Computed values

formula  space group  system  theory  result
GeS2  No. 122  +2% biaxial strain in (100), no Poisson relaxation  LDA  electron effective mass 0.78 m_e
RbLi3Ga4H4  No. 6  -  v2-sregTM  calculated Eg^dir 0.197 eV